Simulation summary

| Compound | Space group | System | Method | Formation energy [eV per atom] |
|---|---|---|---|---|
| orthorhombic Pt<sub>3</sub>Ge | Imma, No. 74 | - | r²SCAN | -0.31 |
| rhombohedral Pt<sub>2</sub>MoP<sub>7</sub>F<sub>24</sub> | R3m, No. 160 | - | r2SCAN+rVV10 | -2.41 |
| monoclinic Sr<sub>2</sub>Lu<sub>4</sub>Si<sub>9</sub>CN<sub>16</sub> | Cm, No. 8 | spin polarisation off | r²SCAN | -1.43 |
| monoclinic Ba<sub>3</sub>Sr<sub>9</sub>Bi<sub>4</sub>I<sub>6</sub>Br<sub>6</sub> | C2, No. 5 | - | HSE06 | -1.79 |
| orthorhombic KLiBa<sub>2</sub>B<sub>12</sub>Se<sub>2</sub> | C222<sub>1</sub>, No. 20 | - | r²SCAN | -0.66 |
| tetragonal Ba<sub>4</sub>Al<sub>9</sub> | I4/mmm, No. 139 | - | r²SCAN | -0.01 |
| trigonal LaMgBePN<sub>4</sub> | P3<sub>1</sub>, No. 144 | - | r²SCAN | -1.23 |
| monoclinic Lu<sub>12</sub>AuTa<sub>3</sub>O<sub>28</sub> | P2, No. 3 | - | r2SCANh | -3.42 |
| ScNiSi | Pnma | - | r²SCAN | -0.91 |
| triclinic Bi<sub>4</sub>AlGe<sub>4</sub>O<sub>14</sub>(AsO<sub>4</sub>) | P-1, No. 2 | - | HSE06 | -1.58 |
| orthorhombic Co<sub>3</sub>OsIr<sub>2</sub> | Amm2, No. 38 | - | r²SCAN | 0.12 |
| ThNH | R-3m | - | r²SCAN | -1.44 |
| rhombohedral RbTi<sub>3</sub>N<sub>4</sub> | R-3m, No. 166 | - | PBEsol | -1.39 |
| tetragonal MnTaN | P4/nmm, No. 129 | - | r²SCAN | -0.77 |
| orthorhombic Zr<sub>5</sub>CTe<sub>3</sub> | Pmm2, No. 25 | - | r²SCAN | -0.83 |
| orthorhombic CdV<sub>2</sub>O<sub>5</sub> | Cmcm, No. 63 | - | r²SCAN | -2.29 |